{"compound": "As-site vacancy near the interface of Al2O3 atop As-terminated GaAs(001)", "system": "3.6 Å into the GaAs from interface 1, the upper As-terminated (001) face of GaAs against Al2O3, at a site bonded to 4 Ga", "method": "HSE", "remark": "one site in one model", "total spin moment in charge state -1 [μB]": 0.00, "minimum gallium–gallium separation across the vacancy in the -1 charge state [Å]": 2.49}
{"compound": "silicon on the carbon site near the interface of nitrided SiO2 on 4H-SiC(11-20)", "system": "5.3 Å past interface 2 into 4H-SiC, position bonded to 4 silicon atoms", "method": "HSE", "remark": "one site in one model", "total spin moment in charge state +2 [μB]": 2, "nearest-neighbor distance of the Si atom, to Si, charge state +2 [Å]": 2.166, "atomic charge of Si in the intrinsic atomic orbital basis, charge state +2 [e]": 0.01, "largest local magnetic moment by Hirshfeld analysis, on Si, charge state +2 [μB]": 0.43}
{"compound": "N vacancy with added O near the interface of SiO2 on Si3N4 (model 2)", "system": "0.0 angstroms inside the Si3N4 (amorphous) from interface 1", "method": "HSE", "remark": "one site in one model", "total spin moment in charge state -1 [μB]": 0.00, "d_min of the O atom (bond to Si, q = -1) [Å]": 1.598, "atomic charge of O in the intrinsic atomic orbital basis, charge state -1 [e]": -0.91}
{"compound": "Ga substituting for Hf near the a-HfO2/a-InGaZn4O7 interface", "system": "2.1 Å from interface 2 in a-HfO2, coordinated by 8 O", "method": "HSE", "remark": "one site in one model", "total spin moment in charge state -1 [μB]": 0.00, "d_min of the Ga atom (bond to O, q = -1) [Å]": 1.839, "atomic charge of Ga in the intrinsic atomic orbital basis, charge state -1 [e]": 1.00}